DFT results

formula; case; method; remark; ionisation energy (from the bulk band edge, mean of both faces) [eV]
freestanding HfO2 membrane with (111) faces and 5 cation layers, derived from the monoclinic P21/c polymorph; with 3 HCl taken up on each face per 49 Å² cell; one-shot HSE06 on r2SCAN+rVV10 orbitals and geometries; "this method missed its lab check; sensitive to the arrangement of H; the k-mesh can miss a band edge"; 9.79